At the PBE+U level, EuSr₂AlBi₃ intermetallic (space group Cmce, #64) shows a magnetic moment of 0.00 μB per atom.